First-principles data

Task: estimate the DFT (PBEsol) result for Cr2SbTe6 (space group #162) (remark: not the ground state).
Answer: theoretical bandgap energy 0.00 eV

Q: What does hybrid DFT (HSE06) give for a (100)-oriented surface of YZrGe (space group #129) (4.1 Å thick film)?
A: The theoretical bandgap energy is 0.00 eV.

Q: What does DFT (PBEsol) give for a (110)-oriented surface of Ba2GaSn6 (space group #225) (14.4 Å thick film)?
A: The theoretical bandgap energy is 0.00 eV.

Task: estimate the DFT (LDA) result for CaAg2Ga (space group #166).
Answer: theoretical bandgap energy 0.00 eV

Task: estimate the r2SCAN+SOC result for a (110)-oriented surface of SrCaPdGa (space group #38) (10.7 Å thick film).
Answer: theoretical bandgap energy 0.00 eV

Task: estimate the BEEF-vdW result for the (001) surface of MgRuO4 (space group P2/c) (12.6 Å film).
Answer: theoretical bandgap energy 0.00 eV

Q: What does r2SCAN+SOC give for a (10-10)-oriented surface of Ca3Bi2Sb (space group #193) (7.2 Å thick film)?
A: The theoretical bandgap energy is 0.00 eV.

Task: estimate the HISS result for a (100)-oriented surface of CuAsTe3 (space group #36) (8.5 Å thick film).
Answer: theoretical bandgap energy 0.98 eV

Q: What does hybrid DFT (HSE06) give for the (100) surface of ScMnSi (space group P4/nmm) (3.7 Å film)?
A: The theoretical bandgap energy is 0.00 eV.

Task: estimate the HSE12 result for NbV2Mo (space group P4/mmm).
Answer: theoretical bandgap energy 0.00 eV

Q: What does DFT (r2SCAN) give for MnCrCo2Ge2 (space group C2/m)?
A: The theoretical bandgap energy is 0.00 eV.

Q: What does hybrid DFT (HSE06) give for a (010)-oriented surface of BaVS3 (space group #36) (5.7 Å thick film) (remark: doubtful)?
A: The theoretical bandgap energy is 0.83 eV.

Task: estimate the MGGAC result for La4PSb2As (space group #65) (remark: doubtful: so small a gap may close between the k-points).
Answer: theoretical bandgap energy 0.07 eV

Q: What does hybrid DFT (HSE06) give for a (110)-oriented surface of Pb3SnS2Se2 (space group #123) (11.9 Å thick film)?
A: The theoretical bandgap energy is 1.67 eV.

Task: estimate the hybrid DFT (HSE06) result for IrCu2In3 (space group #12).
Answer: theoretical bandgap energy 0.00 eV

Task: estimate the GW (G₀W₀@r2SCAN) result for Sr2SiO4 (space group #70).
Answer: theoretical bandgap energy 6.12 eV

Task: estimate the hybrid DFT (HSE06) result for the (010) surface of IrF4 (space group Fdd2) (16.7 Å film).
Answer: theoretical bandgap energy 0.82 eV

Q: What does TM give for the (11-20) surface of AlB2-type BaGa2 (space group P6/mmm) (8.7 Å film)?
A: The theoretical bandgap energy is 0.00 eV.

Q: What does DFT (r2SCAN) give for the (111) surface of Sc2Ni6B (space group Fm-3m) (4.3 Å film)?
A: The theoretical bandgap energy is 0.00 eV.

Task: estimate the DFT (LDA) result for Cs3RbAu4O4 (space group #44).
Answer: theoretical bandgap energy 1.22 eV

Q: What does DFT (r2SCAN) give for a (010)-oriented surface of PdCu4 (space group #12) (5.5 Å thick film)?
A: The theoretical bandgap energy is 0.00 eV.

Q: What does DFT (r2SCAN) give for the (010) surface of HfFeB4 (space group Cmmm) (9.0 Å film)?
A: The theoretical bandgap energy is 0.00 eV.

Task: estimate the r2SCAN+rVV10 result for WRu2 (space group #141).
Answer: theoretical bandgap energy 0.00 eV

Task: estimate the HSEsol result for the (110) surface of LaYAgZn (space group F-43m) (7.7 Å film).
Answer: theoretical bandgap energy 0.00 eV

Q: What does DFT (r2SCAN) give for a (110)-oriented surface of HfAuCuZn (space group #216) (4.5 Å thick film)?
A: The theoretical bandgap energy is 0.00 eV.

Q: What does HSE03 give for ZrTi4Ir (space group C2/m)?
A: The theoretical bandgap energy is 0.00 eV.

Q: What does DFT (PBEsol) give for MgYO4 (space group #8)?
A: The theoretical bandgap energy is 0.00 eV.

Q: What does hybrid DFT (HSE06) give for a (001)-oriented surface of Sc2GeTe4 (space group #2) (12.8 Å thick film)?
A: The theoretical bandgap energy is 0.76 eV.

Task: estimate the PBEsol+DMFT result for the (100) surface of HfFeP (space group Pnma) (6.2 Å film).
Answer: theoretical bandgap energy 0.00 eV

Q: What does DFT (r2SCAN) give for La3Ni2Ge2 (space group #71)?
A: The theoretical bandgap energy is 0.00 eV.

Task: estimate the DFT (r2SCAN) result for a slab cut parallel to the (001) plane of Y2Pt6Al (thickness ≈ 12 Å, indices referred to the ordered cell, Pd substituted for the outermost Pt).
Answer: theoretical bandgap energy 0.00 eV

Task: estimate the hybrid DFT (HSE06) result for a (110)-oriented surface of FeRhCoGa (space group #216) (6.2 Å thick film).
Answer: theoretical bandgap energy 0.00 eV